- Al(CH3)F* dissociation to Al(CH3)* + F* at the (321) surface of molybdenum: harmonic transition-state theory on optB88-vdW//rev-vdW-DF2 (remark: the same calculation in rev-vdW-DF2 missed its lab check on barriers) log10 kf(200 °C) in s⁻¹ 12.1, log10 kf(300 °C) in s⁻¹ 12.2, log10 kf(400 °C) in s⁻¹ 12.3, lg(k_rev/s⁻¹) at 300 °C, site-normalised, unit coverages 10.2
- CCCH2CH(O)O* dissociation to CCCHCH(O)O* + H* at the (110) surface of tungsten: harmonic transition-state theory on rev-vdW-DF2 (remark: this method missed its lab check on barriers) log10 kf(200 °C) in s⁻¹ 4.0, log10 kf(300 °C) in s⁻¹ 5.6, log10 kf(400 °C) in s⁻¹ 6.7, lg(k_rev/s⁻¹) at 300 °C, site-normalised, unit coverages 5.7
- *AlH(CH3)I → *AlHI + *CH3 on the Al-terminated (110) facet of Al3Ta: harmonic transition-state theory on rev-vdW-DF2 (remark: this method missed its lab check on barriers; the saddle has no imaginary mode on a rigid slab) log10 kf(200 °C) in s⁻¹ 3.3, log10 kf(300 °C) in s⁻¹ 4.8, log10 kf(400 °C) in s⁻¹ 5.9, lg(k_rev/s⁻¹) at 300 °C, site-normalised, unit coverages 10.2, common logarithm of the reaction probability per molecule striking the surface from the gas at 300 °C 0.0
- splitting of chemisorbed AlH3Cl into adsorbed AlH3 and a chlorine adatom on Al-terminated θ-CuAl2(001): harmonic transition-state theory on RPBE//rev-vdW-DF2 log10 kf(200 °C) in s⁻¹ 10.1, log10 kf(300 °C) in s⁻¹ 10.7, log10 kf(400 °C) in s⁻¹ 11.1, lg(k_rev/s⁻¹) at 300 °C, site-normalised, unit coverages 10.1
- *SiI2N(CH3)2 → *N(CH3)2 + *SiI2 on the Si-terminated (110) facet of Mo3Si: harmonic transition-state theory on RPBE//rev-vdW-DF2 log10 kf(200 °C) in s⁻¹ 2.6, log10 kf(300 °C) in s⁻¹ 4.2, log10 kf(400 °C) in s⁻¹ 5.3, lg(k_rev/s⁻¹) at 300 °C, site-normalised, unit coverages 9.3
- H loss from SiH2OCH(CH2N(CH3)2)(CH3)* to give SiHOCH(CH2N(CH3)2)(CH3)* + H* on the Cu(111) facet: harmonic transition-state theory on RPBE//rev-vdW-DF2 log10 kf(200 °C) in s⁻¹ 12.0, log10 kf(300 °C) in s⁻¹ 12.2, log10 kf(400 °C) in s⁻¹ 12.4, lg(k_rev/s⁻¹) at 300 °C, site-normalised, unit coverages 11.3
- AlFI2* dissociation to AlFI* + I* on the RhAl(110) surface exposing both Al and Rh: harmonic transition-state theory on r²SCAN+rVV10//rev-vdW-DF2 (remark: the same calculation in rev-vdW-DF2 missed its lab check on barriers; a bond is so stretched that an adsorbate may be little more than its pieces) log10 kf(200 °C) in s⁻¹ 10.0, log10 kf(300 °C) in s⁻¹ 10.5, log10 kf(400 °C) in s⁻¹ 10.8
- O transfer from adsorbed cyclo[CH(O)CH2CH2CHCHCH] to the Ru(10-15) surface to form adsorbed chd, chd: 1,3-cyclohexadiene: harmonic transition-state theory on rev-vdW-DF2 (remark: this method missed its lab check on barriers) log10 kf(200 °C) in s⁻¹ 10.1, log10 kf(300 °C) in s⁻¹ 10.7, log10 kf(400 °C) in s⁻¹ 11.2, lg(k_rev/s⁻¹) at 300 °C, site-normalised, unit coverages -2.2
- reaction HCl* → Cl* + H* on Si-terminated CoSi2(111) precovered with 2.0 Co(Cp) per nm², surface cell area 1.49 nm²: harmonic transition-state theory on rev-vdW-DF2 (remark: this method missed its lab check on clean surfaces' barriers; the barrier may be too low, as DFT didn't follow the whole path) log10 kf(200 °C) in s⁻¹ 13.0, log10 kf(300 °C) in s⁻¹ 13.1, log10 kf(400 °C) in s⁻¹ 13.1, lg(k_rev/s⁻¹) at 300 °C, site-normalised, unit coverages 5.0
- reaction AlCpI* → AlI* + (Cp)* on Al/Co-terminated CoAl(110): harmonic transition-state theory on RPBE//rev-vdW-DF2 (remark: may include the slab's own magnetism; the program warned about an electronic state) log10 kf(200 °C) in s⁻¹ 9.2, log10 kf(300 °C) in s⁻¹ 10.0, log10 kf(400 °C) in s⁻¹ 10.5, lg(k_rev/s⁻¹) at 300 °C, site-normalised, unit coverages 10.2
- NH2* dissociation to NH* + H* at the (111) surface of iridium: harmonic transition-state theory on optB88-vdW//rev-vdW-DF2 (remark: the same calculation in rev-vdW-DF2 missed its lab check on barriers) log10 kf(200 °C) in s⁻¹ 3.2, log10 kf(300 °C) in s⁻¹ 5.0, log10 kf(400 °C) in s⁻¹ 6.2, lg(k_rev/s⁻¹) at 300 °C, site-normalised, unit coverages 2.0
- CH2CHCHCHO* dissociation to CH2CHCHCO* + H* at the (211) surface of rhodium: harmonic transition-state theory on RPBE//rev-vdW-DF2 log10 kf(200 °C) in s⁻¹ 1.4, log10 kf(300 °C) in s⁻¹ 3.3, log10 kf(400 °C) in s⁻¹ 4.7, lg(k_rev/s⁻¹) at 300 °C, site-normalised, unit coverages 6.4
- H transfer from adsorbed CH2OH to the Ni/Si-terminated NiSi(010) surface (unit cell with b < a < c) to give CHOH* and H*: harmonic transition-state theory on RPBE//rev-vdW-DF2 log10 kf(200 °C) in s⁻¹ 2.7, log10 kf(300 °C) in s⁻¹ 4.7, log10 kf(400 °C) in s⁻¹ 6.0, lg(k_rev/s⁻¹) at 300 °C, site-normalised, unit coverages 6.1
- reaction CH2CH* → C2H2* + H* on Ru/Si-terminated CsCl-type RuSi(110): harmonic transition-state theory on RPBE//rev-vdW-DF2 log10 kf(200 °C) in s⁻¹ 5.0, log10 kf(300 °C) in s⁻¹ 6.4, log10 kf(400 °C) in s⁻¹ 7.4, lg(k_rev/s⁻¹) at 300 °C, site-normalised, unit coverages 10.1
- the reaction Al(C2H5)3F* → Al(C2H5)3* + F* on Al/Ir-terminated IrAl(110): harmonic transition-state theory on RPBE//rev-vdW-DF2 (remark: a bond is so stretched that an adsorbate may be little more than its pieces) log10 kf(200 °C) in s⁻¹ 1.5, log10 kf(300 °C) in s⁻¹ 3.6, log10 kf(400 °C) in s⁻¹ 5.1, lg(k_rev/s⁻¹) at 300 °C, site-normalised, unit coverages 2.2
- elementary step SiH3SiHSiH3* + * → SiH3SiH* + SiH3* on Si-terminated TiSi2(111) in the C54 phase: harmonic transition-state theory on optB88-vdW//rev-vdW-DF2 (remark: the same calculation in rev-vdW-DF2 missed its lab check on barriers; the saddle has no imaginary mode on a rigid slab) log10 kf(200 °C) in s⁻¹ 5.2, log10 kf(300 °C) in s⁻¹ 6.1, log10 kf(400 °C) in s⁻¹ 6.7, lg(k_rev/s⁻¹) at 300 °C, site-normalised, unit coverages 6.1
- the reaction cyclo[CH(SiCl3)CHCHCHCH]* → cyclo[CH(SiCl2)CHCHCHCH]* + Cl* on Si-terminated NbSi2(10-12): harmonic transition-state theory on r²SCAN+rVV10//rev-vdW-DF2 (remark: the same calculation in rev-vdW-DF2 missed its lab check on barriers; the surface itself rearranges) log10 kf(200 °C) in s⁻¹ -0.7, log10 kf(300 °C) in s⁻¹ 1.8, log10 kf(400 °C) in s⁻¹ 3.5, lg(k_rev/s⁻¹) at 300 °C, site-normalised, unit coverages -5.4, common logarithm of the reaction probability per molecule striking the surface from the gas at 300 °C -4.2
- reaction Sc(acac)3* → Sc(acac)2* + acac* on Sc/Si-terminated ScSi(010) (axes c < a < b), acac: acetylacetonate: harmonic transition-state theory on optB88-vdW//rev-vdW-DF2 (remark: the same calculation in rev-vdW-DF2 missed its lab check on barriers; the program warned about an electronic state) log10 kf(200 °C) in s⁻¹ 4.6, log10 kf(300 °C) in s⁻¹ 6.2, log10 kf(400 °C) in s⁻¹ 7.4, lg(k_rev/s⁻¹) at 300 °C, site-normalised, unit coverages -0.1, common logarithm of the reaction probability per molecule striking the surface from the gas at 300 °C 0.0
- the reaction RuCl2* + H* → RuCl* + HCl* on Al-terminated RuAl(100): harmonic transition-state theory on RPBE//rev-vdW-DF2 (remark: only an estimate, as no saddle converged) common logarithm of the rate constant of the forward reaction in s⁻¹ per site, at 200 °C and unit coverages -1.1, common logarithm of the rate constant of the forward reaction in s⁻¹ per site, at 300 °C and unit coverages 1.6, common logarithm of the rate constant of the forward reaction in s⁻¹ per site, at 400 °C and unit coverages 3.5, lg(k_rev/s⁻¹) at 300 °C, site-normalised, unit coverages 9.3
- SiH3I_ads → SiH2I_ads + H_ads on silicon-terminated TaSi2(10-12): harmonic transition-state theory on r²SCAN+rVV10//rev-vdW-DF2 (remark: the same calculation in rev-vdW-DF2 missed its lab check on barriers; it probably has a faster way to split; the saddle is mainly another motion than the bond's breaking) log10 kf(200 °C) in s⁻¹ 11.1, log10 kf(300 °C) in s⁻¹ 11.3, log10 kf(400 °C) in s⁻¹ 11.4, lg(k_rev/s⁻¹) at 300 °C, site-normalised, unit coverages 1.9, common logarithm of the reaction probability per molecule striking the surface from the gas at 300 °C -0.9
- reaction of IrH* with H* to form Ir* and H2* on Si-terminated IrSi(011) (cell with b < a < c): harmonic transition-state theory on rev-vdW-DF2 (remark: this method missed its lab check on barriers; a stray imaginary mode, so a lower structure may lie near; a lower minimum lies just before the saddle; no saddle was found on the path) common logarithm of the rate constant of the forward reaction in s⁻¹ per site, at 200 °C and unit coverages 6.3, common logarithm of the rate constant of the forward reaction in s⁻¹ per site, at 300 °C and unit coverages 8.1, common logarithm of the rate constant of the forward reaction in s⁻¹ per site, at 400 °C and unit coverages 9.4
- reaction CHCHC* → C2H2* + C* on Si-terminated hexagonal MoSi2(10-11): harmonic transition-state theory on RPBE//rev-vdW-DF2 (remark: the saddle has no imaginary mode on a rigid slab; the barrier may be too low, as DFT didn't follow the whole path) log10 kf(200 °C) in s⁻¹ -5.2, log10 kf(300 °C) in s⁻¹ -1.9, log10 kf(400 °C) in s⁻¹ 0.4, lg(k_rev/s⁻¹) at 300 °C, site-normalised, unit coverages -1.0
- reaction AlH2(Cp)* → AlH2* + (Cp)* on Al-terminated γ-TiAl(110): harmonic transition-state theory on RPBE//rev-vdW-DF2 (remark: a bond is so stretched that an adsorbate may be little more than its pieces) log10 kf(200 °C) in s⁻¹ 5.6, log10 kf(300 °C) in s⁻¹ 6.8, log10 kf(400 °C) in s⁻¹ 7.7
- reaction Al(CH3CH(CH2)CH3)(dmap)* → Al(CH3CH(CH2)CH3)* + dmap* on Al/Ni-terminated NiAl(110), dmap: 1-dimethylamino-2-propoxide: harmonic transition-state theory on optB88-vdW//rev-vdW-DF2 (remark: the same calculation in rev-vdW-DF2 missed its lab check on barriers; the saddle has no imaginary mode on a rigid slab; a much lower path may exist; DFT didn't follow the whole path) log10 kf(200 °C) in s⁻¹ -1.6, log10 kf(300 °C) in s⁻¹ 1.0, log10 kf(400 °C) in s⁻¹ 2.8, lg(k_rev/s⁻¹) at 300 °C, site-normalised, unit coverages 7.8
- the reaction SiH3I* → SiH3* + I* on Si-terminated NiSi2(111): harmonic transition-state theory on RPBE//rev-vdW-DF2 (remark: the reactant is unbound in this method, so this means little) log10 kf(200 °C) in s⁻¹ 7.0, log10 kf(300 °C) in s⁻¹ 7.8, log10 kf(400 °C) in s⁻¹ 8.4
- TiHCl* dissociation to TiCl* + H* on the TiN(100) surface exposing both N and Ti: harmonic transition-state theory on RPBE//rev-vdW-DF2 (remark: the saddle has no imaginary mode on a rigid slab) log10 kf(200 °C) in s⁻¹ -3.3, log10 kf(300 °C) in s⁻¹ -0.5, log10 kf(400 °C) in s⁻¹ 1.5, lg(k_rev/s⁻¹) at 300 °C, site-normalised, unit coverages 9.9
- MoO(OH)N* → MoO2N* + H* on the Mo/N-terminated β-Mo2N(001) surface: harmonic transition-state theory on r²SCAN+rVV10//rev-vdW-DF2 (remark: the same calculation in rev-vdW-DF2 missed its lab check on barriers) log10 kf(200 °C) in s⁻¹ 0.7, log10 kf(300 °C) in s⁻¹ 2.7, log10 kf(400 °C) in s⁻¹ 4.0, lg(k_rev/s⁻¹) at 300 °C, site-normalised, unit coverages -1.4
- NH2NH* dissociation to NHNH* + H* on the HfN(100) surface exposing both Hf and N: harmonic transition-state theory on RPBE//rev-vdW-DF2 (remark: the program warned about an electronic state) log10 kf(200 °C) in s⁻¹ 2.8, log10 kf(300 °C) in s⁻¹ 4.5, log10 kf(400 °C) in s⁻¹ 5.7, lg(k_rev/s⁻¹) at 300 °C, site-normalised, unit coverages -0.2